Computed values

* rhombohedral Al4 Co1 Ni2 (space group R-3m, No. 166), (0001) slab, film 6.5 angstroms in thickness: HISS (remark: doubtful: it includes the strain energy of another functional's geometry) surface energy per unit area 1.91 J m⁻²
* MgHfBi (space group P4/nmm), (100) surface, 6.5 Å film: DFT-LDA (remark: doubtful: it includes the strain energy of another functional's geometry) surface energy per unit area 1.25 J m⁻²
* CsNa2H3 (space group Immm), (010) surface, 9.5 Å film: DFT-LDA (remark: doubtful: it includes the strain energy of another functional's geometry) surface energy per unit area 0.37 J m⁻²
* Ti3Ir2Ge3 (space group P-62m), (10-10) surface, 18.3 Å film: DFT (PBEsol) surface energy per unit area 2.24 J m⁻²
* tetragonal ordered Sr1.5Ca0.5Zn (space group P4/mmm, No. 123), (110) slab, film 10.9 angstroms in thickness: HSE06 hybrid DFT (remark: doubtful: it includes the strain energy of another functional's geometry) surface energy per unit area 0.48 J m⁻²
* RbKSb2S4 (space group C2), (100) surface, 11.4 Å film: MACE-MPA-0 (machine-learned potential) surface energy per unit area 0.23 J m⁻²
* cubic F6 Ga1 Y1 (space group Fm-3m, No. 225), (001) slab, film 8.1 angstroms in thickness: BLYP (remark: doubtful: it includes the strain energy of another functional's geometry) surface energy per unit area 0.59 J m⁻²
* tetragonal Al2 Zr3 (space group P4_2/mnm, No. 136), (100) slab, film 7.6 angstroms in thickness: vdW-DF2 (remark: doubtful: it includes the strain energy of another functional's geometry) surface energy per unit area 1.62 J m⁻²